Simulation summary

LuPtP (No. 187), (10-11)-oriented surface, slab: large / BEEF-vdW, on RPBE's structures / BEEF-vdW carbon adsorption energy E_ads 2.72 eV / BEEF-vdW oxygen adsorption energy E_ads -1.10 eV / E_ads(C) − E_ads(O) (BEEF-vdW) 3.82 eV